DFT results

Crystal; Space group; System; Theory; Result; experiment
GeBi2Se4; R-3m; P = 0.5 GPa; r2SCAN+rVV10; lowest zone-center optical phonon frequency (negative if imaginary) 23.97 cm-1; -
zirconium zinc nitride (Zr2ZnN); R-3m; -; PBEsol; lowest zone-center optical phonon frequency (negative if imaginary) 123.6 cm-1; -
Zn-Sc-Hf compound ZnSc2Hf; P4/mmm; -; HSE06; lowest zone-center optical phonon frequency (negative if imaginary) 107.0 cm-1; -
BaAu2O4; I41/a; -1.2% uniaxial strain along [001]; r2SCAN+D3(BJ)-ATM; "lowest zone-center optical phonon frequency (negative if imaginary) 88.39 cm-1; mean clamped-ion dielectric constant 5.785; directionally averaged long-wavelength refractive index 2.405"; -
Bi3AlS6; R3m; -; rVV10; lowest zone-center optical phonon frequency (negative if imaginary) 18.64 cm-1; -
magnesium monosulfide; R3m; -; r²SCAN; "lowest zone-center optical phonon frequency (negative if imaginary) 47.68 cm-1; mean clamped-ion dielectric constant 3.760; directionally averaged long-wavelength refractive index 1.939; extraordinary minus ordinary refractive index 0.007"; "MgS (B1, Fm-3m): refractive index = 2.271 (at 589 nm); MgS (rock-salt, Fm-3m): electronic permittivity = 5.11"
magnesium zinc tin arsenide (MgZnSn2As4); I-4; -; PBEsol; "lowest zone-center optical phonon frequency (negative if imaginary) 56.27 cm-1; mean phonon thermal conductivity κ_ph at a temperature of 300 K 9.193 W/(m K); 300 K lattice thermal conductivity (LTC) transverse to the c axis 8.986 W/(m K); κ_l,avg (300 K, no isotope scattering) 9.367 W/(m K)"; -
Fe-Co compound FeCo5; P-62m; -; PBEsol; lowest zone-center optical phonon frequency (negative if imaginary) 129.1 cm-1; -
Cu4Sn; I4/m; +1.6% biaxial strain in the (001) plane; PBEsol; lowest zone-center optical phonon frequency (negative if imaginary) 102.5 cm-1; -
WMnAl; I4mm; -; HISS; lowest zone-center optical phonon frequency (negative if imaginary) 236.7 cm-1; -
Cu3TaS3Te; R3m; +2.25% shear strain between [0001] and [1-100]; PET-MAD-S 1.6 (machine-learned potential); lowest zone-center optical phonon frequency (negative if imaginary) 72.09 cm-1; -
Mg-Hf-Ni compound MgHfNi2; Fm-3m; -; SevenNet-0 (machine-learned potential); lowest zone-center optical phonon frequency (negative if imaginary) 118.0 cm-1; -